Simulation summary

Calculations on a neutral Ir vacancy defect (Vac_Ir) in ordered IrGa0.75Al0.25 (space group Im-3m, cubic) with DFT (r2SCAN) yield a net magnetic moment of the vacancy supercell relative to the pristine supercell of 0.00 μB.
With DFT (r2SCAN), we obtain for NdNi2Ge2 (space group I4/mmm) (remark: 4f levels left out) a theoretical energy gap of 0.00 eV.
With r2SCAN+rVV10, we obtain for RuTeSe (space group P2_13, cubic) a ΔEf of -0.47 eV atom⁻¹.
With hybrid DFT (HSE06), we obtain for Cd2NbSbO7 (space group P4_122, tetragonal) a theoretical Eg^dir of 3.81 eV.
Calculations on Y2Si3O9 (space group P6_3/mcm, hexagonal) with DFT (r2SCAN) yield a G-modulus of 42 GPa and a Young's modulus of 114 GPa.
Calculations on NaCaYMgCo3Si3 (space group P4/nmm, tetragonal) with r2SCAN+rVV10 yield a density of 3.93 g/cm³, a formation energy with respect to competing phases of 32 meV/atom, an atomization energy per atom of 4.41 eV atom⁻¹ and a DOS at EF of 0.46 per eV per atom.
With r2SCAN+rVV10, we obtain for Ni2Pt4AgAu3 (space group C2/m) a density of 17.65 g/cm³, a formation energy with respect to competing phases of 32 meV/atom, an atomization energy per atom of 4.96 eV atom⁻¹ and a DOS at EF of 0.47 per eV per atom.
With DFT (r2SCAN), we obtain for SrLaCuTiO6 (space group P2/c, monoclinic) a ΔEf of -2.85 eV atom⁻¹.
With DFT (r2SCAN), we obtain for Hg2Zn3GeP2Se4 (space group P-4m2) a G-modulus of 27 GPa and a Young's modulus of 70 GPa.
With DFT (r2SCAN), we obtain for the (301) surface of Ir3Si4 (space group Pnma) a γ_surf of 1.59 J m-2.
Calculations on NiPtSi2 (space group Pmc2_1, orthorhombic) with DFT (r2SCAN) yield a net spin moment of 0.00 μ_B/atom.
With DFT (r2SCAN), we obtain for Ba2SrIrO6 (space group C2/m) a density of 6.89 g/cm³, a formation energy with respect to competing phases of -57 meV/atom and an atomization energy per atom of 5.32 eV atom⁻¹.
With DFT (r2SCAN), we obtain for InMo3O6 (space group P-1) a theoretical energy gap of 0.00 eV.
Calculations on MgZr2N3 (space group Pnma, orthorhombic) with DFT (r2SCAN) yield a crystal elongation from the Wulff construction of 1.01, a flatness of the Wulff polyhedron of 1.02, a surface energy weighted by Wulff facet area fractions of 1.44 J m-2, a nanoparticle formation energy (size 5 nm) of -1.587 eV atom⁻¹ and an ECS sphericity of 0.82.
Calculations on VFeCo2 (space group P4/mmm, tetragonal) with DFT (r2SCAN) yield a net spin moment of 0.71 μ_B/atom.
Calculations on FeGa2 (space group P4/mmm, tetragonal) with DFT (r2SCAN) yield a theoretical energy gap of 0.00 eV.
Calculations on the (001) surface of Sc3RuC4 (space group Immm, orthorhombic) with DFT-PBEsol yield a γ_surf of 1.93 J m-2.
Calculations on SiPSe (space group Pnna) with r2SCAN+rVV10 yield a G-modulus of 20 GPa and a Young's modulus of 49 GPa.
Calculations on Cs2PbW3O12 (space group R32) with DFT (r2SCAN) yield a ΔEf of -2.17 eV atom⁻¹.
With Boltzmann equation in r2SCAN, we obtain for Cs2Ba2TiNb2O10 (space group Cmcm, orthorhombic) (temperature: 300) a Tr(κL)/3 at room temperature from DFT (r2SCAN) and the Boltzmann transport equation of 2.85 W/(m K), a lowest principal lattice thermal conductivity at room temperature from the phonon Boltzmann equation with r2SCAN force constants of 0.98 W/(m K), a max-to-min anisotropy ratio of the phonon thermal conductivity at room temperature from r²SCAN BTE calculations of 3.92, a ⟨Γ/ω⟩ (phonon BTE, r2SCAN, 300 K) of 2.68 % and an off-diagonal fraction κOD/κL at room temperature (BTE, r2SCAN) of 11.59 %.
With DFT (r2SCAN), we obtain for Ta3W13SnBi (space group I4mm, tetragonal) a density of 17.04 g/cm³, a formation energy with respect to competing phases of 103 meV/atom, an atomization energy per atom of 7.36 eV atom⁻¹ and a DOS at EF of 0.55 per eV per atom.
Calculations on tungsten(IV) fluoride (WF4) (space group Immm, orthorhombic) with r2SCAN+rVV10 yield a density of 6.76 g/cm³, a formation energy with respect to competing phases of 161 meV/atom and an atomization energy per atom of 4.91 eV atom⁻¹. In the lab, WF4 (phase not stated) shows a cohesive energy of 4.93 eV per atom (heats of formation).
With DFT (r2SCAN), we obtain for cubic perovskite RbPaO3 a density of 7.19 g/cm³ and an atomization energy per atom of 6.49 eV atom⁻¹.
With r2SCAN+rVV10, we obtain for SnGe4Si11 (space group F-43m) a net spin moment of 0.00 μ_B/atom.